{"formula": "rhombohedral ordered PbS0.25Se0.5Te0.25", "sg": "R3m, no. 160", "case": "Sb substituting for Pb (Sb_Pb) (next to 3 Se and 3 Te), site fraction 1/16", "xc": "r2SCAN meta-GGA", "calculated largest energy gap near the Fermi level [eV]": 0.725, "calculated gap between the highest occupied and lowest unoccupied levels [eV]": 0.000}